| Compound | Symmetry | Theory | Superconducting temperature by anisotropic Eliashberg theory [K] | experiment |
|---|---|---|---|---|
| LiPb$_{3}$ | Pm-3m, #221 | anisotropic Eliashberg theory in PBEsol | 4.8 | - |
| TiCuSn | P63mc | anisotropic Eliashberg theory in PBEsol | 0.0 | - |
| NbRu$_{3}$Y$_{2}$ | P6$_{3}$/mmc, #194 | anisotropic Eliashberg theory in PBEsol | 10.4 | - |
| Nb3TcCo2 | Fmm2 | anisotropic Eliashberg theory in PBEsol | 5.8 | - |
| Al$_{3}$SiSr | P4/mmm, #123 | anisotropic Eliashberg theory in PBEsol | 2.2 | - |
| CuThTl | P6$_{3}$mc, #186 | anisotropic Eliashberg theory in PBEsol | 0.0 | - |
| hexagonal WC | P-6m2 | anisotropic Eliashberg theory in PBEsol | 0.0 | WC (fcc, Fm-3m): superconducting temperature = 10 K |
| BaCu$_{2}$Ge$_{2}$ | I4/mmm, #139 | anisotropic Eliashberg theory in PBEsol | 0.6 | - |
| Pd3Pb2Se2 | R-3m | anisotropic Eliashberg theory in PBEsol | 2.0 | - |
| La2InBi4 | P-4m2 | anisotropic Eliashberg theory in PBEsol | 0.0 | - |
| Li$_{2}$MgZn | F-43m, #216 | anisotropic Eliashberg theory in PBEsol | 0.4 | - |
| IrLa$_{3}$Pt$_{2}$Sn$_{3}$ | P-62m, #189 | anisotropic Eliashberg theory in PBEsol | 0.0 | - |
| La$_{3}$Th | Pm-3m, #221 | anisotropic Eliashberg theory in PBEsol | 13.4 | - |
| hafnium indium carbide MAX phase | P6$_{3}$/mmc, #194 | anisotropic Eliashberg theory in PBEsol | 0.0 | - |
| copper(II) selenide | F-43m, #216 | anisotropic Eliashberg theory in PBEsol | 1.6 | - |
| Li2Ge | P-3m1 | anisotropic Eliashberg theory in PBEsol | 1.4 | - |
| Hf$_{2}$NS | P6$_{3}$/mmc, #194 | anisotropic Eliashberg theory in PBEsol | 4.5 | - |
| ReTi$_{2}$ | P-3m1, #164 | anisotropic Eliashberg theory in PBEsol | 0.6 | - |
| SSbSe | P3m1, #156 | anisotropic Eliashberg theory in PBEsol | 10.6 | - |
| BaPd2As4 | I4/mmm | anisotropic Eliashberg theory in PBEsol | 1.7 | - |
| ScSiS | P4/nmm | anisotropic Eliashberg theory in PBEsol | 0.5 | - |
| rock-salt palladium hydride | - | anisotropic Eliashberg theory in PBEsol | 37.9 | superconducting temperature = 8.8 K |
| Nb$_{3}$Ta | Fm-3m, #225 | anisotropic Eliashberg theory in PBEsol | 12.5 | - |
| Al$_{2}$IrLi$_{3}$ | P-3m1, #164 | anisotropic Eliashberg theory in PBEsol | 1.8 | - |
| Na3Ba5Pt | I4mm | anisotropic Eliashberg theory in PBEsol | 0.0 | - |
| Li$_{7}$Rh | Fm-3m, #225 | anisotropic Eliashberg theory in PBEsol | 0.2 | - |
| Al$_{2}$Nb$_{5}$WZr$_{4}$ | Amm2, #38 | anisotropic Eliashberg theory in PBEsol | 15.3 | - |
| OsZr$_{5}$ | C2/m, #12 | anisotropic Eliashberg theory in PBEsol | 7.2 | - |
| AsCuLi | P4/nmm, #129 | anisotropic Eliashberg theory in PBEsol | 0.0 | - |